Q: What does DFT-LDA give for a 2D slab of Cr1 S2 Si1 Te1 (remark: not the ground state)?
A: The theoretical E_gap is 0.9 eV.

Q: What does DFT-LDA give for the (010) anticotunnite sodium sulfide surface (8.6 Å film)?
A: The theoretical E_gap is 1.7 eV.